{"compound": "monoclinic C6F4I2", "space_group": "P21/c", "method": "HSE06+D3", "shortest F–neighbor distance in the first coordination shell [angstrom]": 1.336, "longest F–neighbour distance in the first coordination sphere [angstrom]": 1.338}